First-principles data

Crystal, Space group, Theory, Remark, Bulk/shear modulus ratio, Longitudinal speed of sound [km/s], Transverse sound velocity [km/s], Debye velocity [km/s], θ_Debye [K], Minimum phonon thermal conductivity [W/m·K]
orthorhombic Y₂Pd₂Si₃, Cmcm, r2SCAN meta-GGA, "metallic, and in good metals electrons carry most of the heat", 1.63, 6.03, 3.50, 3.88, 441, 1.1